| Compound | System | Method | Remark | NQCC C_Q for ¹⁷O [MHz] |
|---|---|---|---|---|
| a-InGaZnO4 (low density, 5.53 g/cc) | O atom (bonded to 1 Ga and 3 Zn; 3.91 Å from the defect) at interstitial H (charge +1; as a hydroxyl; nearest metals Ga at 2.3 Å, Zn at 2.6 Å, Zn at 2.9 Å, Zn at 3.6 Å and Zn at 3.6 Å) | LAK on r²SCAN geometries | such values missed their lab check; a learned potential made the glass; includes a lasting rearrangement of the glass | 1.68 |